PET-MAD-S 1.6 (machine-learned potential) gives AsCd in Fm-3m a formation energy from the elements of 0.1 eV atom⁻¹.